Within r2SCAN, tetragonal Y2HfO3 (space group I4/mmm) is found to have an E_form of -2.7 eV per atom.

Within r2SCAN, monoclinic Ca2HfZrSbP3 (space group Pm) (under biaxial strain of -1% in the (001) plane) is found to have a cell volume per atom of 23 A^3/atom.

Within r2SCAN, trigonal Be2CdZnTe4 (space group P3m1) is found to have a static k value of 9.

Within LDA, tetragonal CaLa2Mg (space group P4mm) (at the lattice parameters of CaLa2Zn) is found to have a calculated energy band gap of 0.0 eV.

Within rev-vdW-DF2, rhombohedral RbReCl6 (space group R-3) is found to have a D(E) averaged from about 0.2 eV below to about 0.2 eV above E_F of 0.599 states/eV per atom, a spin polarization near the Fermi level of 99.98 % and a max. atomic spin moment m_s of 1.528 μ_B.

Within PET-OMat-S+D3(BJ) (machine-learned potential), HfSn4S3Se7 (space group P3m1) is found to have a bulk modulus K of 34 GPa.

Within PBEsol+DMFT, tetragonal TiZr5N6 (space group P4/mmm) is found to have a largest persistent d-electron local moment in the paramagnet of 0.149 μ_B, a largest equal-time local magnetic moment of any d shell of 1.425 μ_B and a quasiparticle mass renormalization of 1.074.

rhombohedral Mo2W5 (space group R-3m) was studied in PBEsol, where its single-crystal elastic constant C33 equals 498.2 GPa, its single-crystal elastic constant C44 equals 158.6 GPa, its Poisson's ratio (Voigt–Reuss–Hill average) equals 0.293, its polycrystalline longitudinal sound velocity equals 5.498 km/s, its aggregate shear-wave velocity V_S equals 2.974 km/s and its Debye temperature (elastic) equals 395.6 K.